First-principles data

- Sr2IrSi3 (Fmmm), (010) surface, ending in half a plane of Sr over IrSi3: DFT (r2SCAN) workfunction 2.0 eV
- Ni4Ge3Si (P21/m), neutral Ni vacancy, site 2e at 0.99 0.25 0.6, Ni-rich: DFT (r2SCAN) energy of formation 1.4 eV
- škáchaite (CaCo(CO₃)₂), (01-12)-oriented surface, a half layer of O termination above C, O, a half layer of O and CaCo: r2SCAN+U site-projected magnetic moment of the outermost Co atoms 2.59 Bohr magnetons
- barium zirconium borate (R-3), vanadium incorporated on the Zr sublattice: hybrid DFT (HSE06) (1+/0) donor level above the valence band 1.41 eV, (1+/0) donor level below the conduction band 4.65 eV, (0/1−) acceptor level above the valence band 2.77 eV, (0/1−) acceptor level below the conduction band 3.29 eV, (1−/2−) double acceptor level above the valence band 4.81 eV, (1−/2−) double acceptor level below the conduction band 1.24 eV
- barium metasilicate (R-3m), native O interstitial (Oᵢ): DD-RSH-CAM (remark: further charges may be stable) (0/2−) transition level above the valence band 3.19 eV, (0/2−) transition level below the conduction band 3.69 eV
- α-AgGaO2 (R-3m), Sr on Ag's site, in equilibrium with the phases into which the crystal would decompose: r2SCAN with HSE06 band edges (remark: further charges may be stable) E_f(q = +1, E_F = E_VBM) 1.67 eV, E_f(q = 0, E_F = E_VBM) 3.65 eV
- CuMg₂(PO₄)₂(0 1 0) (P-1), a half layer of Cu termination above O, from the bulk band edges: DFT (r2SCAN) CBM depth below vacuum 5.2 eV
- La327(2 0 1) (Cmcm), Ni termination above La and 2 O, from the bulk band edges: DFT (r2SCAN) ionization potential (IP) 3.6 eV